Crystal & System & Functional & Remark & Result \\
\hline
hydrogen-passivated Ge(100)-2×1 surface with one hydrogen atom on each dimer atom & etch step (*Ge)2(*GeH)GeH + H2O(g) + H2O(g) → (*Ge)2(*GeH)Ge(OH) + H2(g) + H2O(g) (H2O replacing H, with a second H2O as the proton's relay), A$_{cell}$ = 1.28 nm² & r2SCAN+rVV10 & - & change in surface-normal dipole per cell at the TS vs. the pre-reaction surface (outward positive) 0.13 e Å; Hirshfeld charge on the reacting Ge atom at the transition state 0.17 e; post-reaction outward dipole of the simulation cell minus that of the pre-reaction surface (any gas-phase product excluded) -0.02 e Å \\
H-terminated Si(111) (one H per surface Si atom) & etch step (*Si)GeBr3 + HF(g) + H2O(g) → *SiH + GeBr3F(g) + H2O(g) (HF breaking the last Ge-Si back bond, with H2O as the proton's relay), A$_{cell}$ = 1.15 nm² & r2SCAN+rVV10 & - & change in surface-normal dipole per cell at the TS vs. the pre-reaction surface (outward positive) 0.09 e Å; Hirshfeld charge on the reacting Si atom at the transition state 0.01 e; Hirshfeld charge on the reacting Ge atom at the transition state 0.34 e; Hirshfeld charge on the reacting F atom at the transition state -0.21 e; Hirshfeld charge on the reacting O atom at the transition state -0.13 e; post-reaction outward dipole of the simulation cell minus that of the pre-reaction surface (any gas-phase product excluded) 0.38 e Å \\
clean Si(001)-2×1, with its top layer of Sb & reaction Sn (adatom) + Sb (top layer) → Sn (top layer) + Sb (adatom) (incorporation of an adatom), 2.36 nm² cell & r2SCAN+rVV10 & includes a rearrangement of the surface & change in the cell's outward dipole (with Sn in the top layer, and the Sb atom that it displaced as an adatom nearby, from the slab with Sn as an adatom) -0.04 e Å \\
low-cristobalite SiO$_2$(101) carrying 4.9 single silanol (≡Si–OH) sites per nm² & etch step (*O)3SiF + HCl(g) + NH3(g) → (*O)2SiClF + *OH + NH3(g) (HCl breaking the Si-O back bond, with NH3 as the proton's relay), A$_{cell}$ = 1.63 nm² & r2SCAN+rVV10 & - & post-reaction outward dipole of the simulation cell minus that of the pre-reaction surface (any gas-phase product excluded) -0.02 e Å \\
(2×1)-reconstructed Si$_{0.5}$Ge$_{0.5}$(100) surface with each dimer atom terminated by one hydrogen atom & etch step (*Si)SiF3 + HF(g) + H2O(g) → *SiH + H2O(g) + SiF4(g) (HF breaking the last Si-Si back bond, with H2O as the proton's relay; once the site has reacted with 2 HF), site: Si, initial bonds (Å): F 1.58, F 1.59, F 1.59, Si 2.33, bond broken: 2.33 Å, cell area: 1.22 nm² & r2SCAN+rVV10 & may include the relief of strain in an etched pit; one random arrangement of the alloy & post-reaction outward dipole of the simulation cell minus that of the pre-reaction surface (any gas-phase product excluded) 0.20 e Å \\
amorphous Si$_3$N$_4$ substrate covered with NH$_2$ at 4.3 per nm² and NH at 4.3 per nm² & etch step (*N)3Si(NH2) + H2O(g) → (*N)2Si(NH2)(OH) + *NH (H2O breaking the Si-N back bond), Si site with initial Si-N bond lengths of 1.72, 1.75, 1.77 and 1.77 Å, cleavage of the 1.77 Å bond, 1.16 nm² surface cell & r2SCAN+rVV10 & its edge-sharing tetrahedra may be unusually reactive; one patch of a glass that a learned potential made; one site of one small amorphous model; the surface is metastable, as it has a lower form & dipole change Δμ per cell along the outward surface normal (adsorbed-product state minus starting surface) -0.24 e Å \\
NH$_2$/OH/NH-terminated a-Si$_2$N$_2$O (1.7, 3.4 and 3.4 groups/nm², respectively) & etch step (*NH)2(*O)SiF + HCl(g) → (*NH)(*O)SiClF + *NH2 (HCl breaking the Si-N back bond), Si site with initial bond lengths Si–F 1.59 Å, Si–O 1.64 Å, Si–N 1.69 and 1.71 Å, 1.71 Å bond cleaved, 1.18 nm² cell & r2SCAN+rVV10 & one patch of a glass that a learned potential made; one site of one small amorphous model; the saddle covers only a later part of the step; the surface is metastable, as it has a lower form & change in surface-normal dipole per cell at the TS vs. the pre-reaction surface (outward positive) -0.57 e Å; Hirshfeld charge on the reacting N atom at the transition state -0.20 e; Hirshfeld charge on the reacting Si atom at the transition state 0.51 e; Hirshfeld charge on the reacting Cl atom at the transition state -0.30 e; Hirshfeld charge on the reacting H atom at the transition state 0.10 e \\
GaN(10-10) with coadsorbed OH (one on each surface Ga) and H (one on each surface N) & etch step *Ga + *OH + HF(g) + HF(g) → *Ga-F + HF(g) + H2O(g) (HF turning OH into H2O, with a second HF as the proton's relay), A$_{cell}$ = 0.99 nm² & r2SCAN+rVV10 & - & post-reaction outward dipole of the simulation cell minus that of the pre-reaction surface (any gas-phase product excluded) -0.14 e Å \\
H-covered Si(001)-2×1, strained by −3.0% in its plane & neutral Sb atom on Si's site, 2.22 nm² cell & r2SCAN+rVV10 & - & change in the cell's outward dipole (with Sb in the top atomic layer, without that site's H, from the slab with Sb in the ninth atomic layer) 0.04 e Å \\
otherwise clean AlN(11-20) & reaction NH2* → NH* + H* (decomposition of an adsorbed fragment; the group's H moves to a surface N atom that is three or more bonds from its site, and its N atom bonds to a surface Al atom that is two bonds from its site) at two bonded surface atoms (Al-NH2 and N-H), A$_{cell}$ = 1.07 nm² & r2SCAN+rVV10 & - & out-of-plane dipole moment change per cell from the starting surface to the transition state (outward positive) 0.08 e Å; change in the cell's outward dipole (with the products adsorbed, from the surface before the step) -0.03 e Å \\
alpha-Al$_2$O$_3$ (0001) after chlorination, with 5.1 singly coordinated Cl and 5.1 bridging OH per nm² & etch step *AlCl + *O + HF(g) + H2O(g) → *AlCl-F + *O-H + H2O(g) (HF splitting its H-F bond over AlCl and O, with H2O as the proton's relay), A$_{cell}$ = 1.37 nm² & r2SCAN+rVV10 & the saddle covers only a later part of the step & change in surface-normal dipole per cell at the TS vs. the pre-reaction surface (outward positive) 0.53 e Å \\
clean AlN(11-20) surface & neutral C atom on N's site, A$_{cell}$ = 1.07 nm² & r2SCAN+rVV10 & - & change in the cell's outward dipole (with C in the top atomic layer, from the slab with C in the fifth atomic layer) -0.03 e Å; change in the cell's outward dipole (with C in the second atomic layer, from the slab with C in the fifth atomic layer) 0.00 e Å; change in the cell's outward dipole (with C in the third atomic layer, from the slab with C in the fifth atomic layer) 0.03 e Å; change in the cell's outward dipole (with C in the fourth atomic layer, from the slab with C in the fifth atomic layer) -0.01 e Å \\